PET-OMat-S+D3(BJ) (machine-learned potential) run on MgZnSSe (R3m) finished: volume per atom = 23 Å³/atom
DD-RSH-CAM run on barium metatantalate (C2/m) finished: calculated band-gap energy = 7.3 eV [observed: BaTa2O6 (orthorhombic): band gap = 4.1 eV]
PET-OMat-S (machine-learned potential) run on Si13C (I-4m2) finished: volume per atom = 19 Å³/atom
vdW-DF run on Ba2Te2SeS (P1), -2.4% biaxial strain parallel to (001) finished: volume per atom = 38 Å³/atom
DFT-PBEsol run on AgScSnO4 (I-4) finished: heat of formation = -1.7 eV per atom
DFT-r2SCAN run on NaIn3P2Te2 (P-4m2) finished: directionally averaged hole effective mass (harmonic mean) = 0.854 m₀
DFT-PBEsol run on Ag5BrI4 (I4/mmm), -2% biaxial strain parallel to (110) finished: strain energy per atom = 5.741 meV/atom, half-trace of the in-plane stress tensor (compression negative) = -1.879 GPa
DFT-HSE06 run on RhCu2In (P4/mmm), +2.4% uniaxial strain along [001] finished: lowest optical-branch frequency at the BZ center (negative for an imaginary mode) = 118.1 cm⁻¹
DFT-HSE06 run on In2AlPAs2 (Cm) finished: average electron effective mass = 0.08 m₀
r2SCAN+D3(BJ) run on Zr2SnPtS8 (P3m1), in the Zr2SnPtSe8 lattice finished: lowest optical-branch frequency at the BZ center (negative for an imaginary mode) = 10.55 cm⁻¹
r2SCAN+D3(BJ) run on TiZrSSe3 (P3m1) (remark: without LO-TO splitting) finished: highest Γ-point phonon frequency = 332 cm⁻¹
DFT-r2SCAN run on NbV4W (F-43m) (remark: without LO-TO splitting) finished: highest Γ-point phonon frequency = 412 cm⁻¹
DFT-HSE06 run on Ge7S5SeTe (R3m) finished: calculated minimum direct band gap = 0.887 eV, directionally averaged hole effective mass (harmonic mean) = 0.529 m₀
PBEsol+DMFT run on NiAg2Zn3 (P4/mmm) finished: maximum dynamically screened moment of a d shell in the paramagnetic state = 0.073 μB, highest instantaneous on-site magnetic moment of the d electrons = 0.887 μB, quasiparticle mass renormalization = 1.138
vdW-DF2 run on BiGaO2S (P4mm) finished: Debye temperature Θ_D from the average sound velocity = 299.0 K
HSE03 run on Ti3B4 (Immm) finished: calculated band-gap energy = 0.0 eV